Simulation summary

Hf2PtZn (P4mm) by MACE-MPA-0 (machine-learned potential) -> G_H 51.21 GPa, Hill Young's modulus E_H 136.8 GPa, elastic tensor component C11 189.0 GPa, elastic tensor component C12 116.2 GPa, elastic tensor component C13 118.9 GPa, elastic tensor component C33 162.2 GPa
ZrSn3Se8 (P-3m1, trigonal) by HSE06 hybrid DFT -> calculated minimum direct band gap 1.387 eV
IrCo2Pt (C2/m), +1% biaxial strain in the (001) plane by PET-OMat-S (machine-learned potential) -> cell volume per atom 13.5 Å³ per atom
RbO4I (F-43m) by DFT (PBE) -> lattice parameter a 8.548 angstrom, crystal density 2.939 g cm⁻³, avg. NN distance r_NN 2.118 angstrom [lab value: RbO4I (I41/a): density 3.918 g/cm³ (289 K)]
ordered Hg0.2Zn0.8S (I-4m2, tetragonal) by Stillinger-Weber (force field) -> elastic tensor component C44 21.98 GPa, Poisson's ratio (Hill) 0.373, v_L (polycrystal) 4.535 km s⁻¹, shear sound speed (polycrystalline) 2.041 km s⁻¹, elastic-constant Debye temperature T_D 249.2 K
Sb2Te3, sheet, +3% biaxial strain in its plane by DFT (PBEsol) -> electron effective mass m* 0.09 m_0
Bi4AsO4I (C2/m, monoclinic), +0.75% uniaxial strain along [001] by DFT (PBEsol) -> energy difference ΔE with respect to the unstrained lattice 0.296 meV atom⁻¹, axial stress under uniaxial loading (tensile positive) 0.617 GPa
C (R-3m) by rev-vdW-DF2 -> lowest zone-centre optic mode frequency (negative when imaginary) 13.63 cm^-1
TaNbC2 (P4/mmm), +1% biaxial strain in the (110) plane by DFT (PBEsol) -> mean density of states in a window of roughly ±0.2 eV centred on E_F 0.340 states/eV per atom, ⟨v_F⟩ 8.552 10⁵ m/s, energy difference ΔE with respect to the unstrained lattice 5.364 meV atom⁻¹, mean in-plane stress (negative in compression) 7.656 GPa
MoSeTe (P-6m2), +1.5% biaxial strain in the (0001) plane, other dimensions held by DFT-LDA -> electron effective mass m* 0.67 m_0
3R-MoSSe, -1% biaxial strain in the (0001) plane by GFN1-xTB (tight binding) (remark: doubtful: it relaxed to a cell whose proportions differ from the given one's by over 8%) -> cell volume per atom 18.3 Å³ per atom
MgCdTe2 (P3m1), -1.5% uniaxial strain along [11-20] by PBE0@PBE -> calculated minimum direct band gap 2.886 eV